Simulation summary

According to r2SCAN meta-GGA, Ti2Ta3V3O16 (P-1) has a volume of 11 Å³ per atom.